trigonal Ga5Al3N8 (P3m1) by PBE → calculated density 4.957 g/cm^3, mean distance to the closest neighbouring atom 1.931 Å, lattice constant a 3.183 Å, c 20.67 Å, average distance from the Ga site to its 4 nearest neighbors 1.961 Å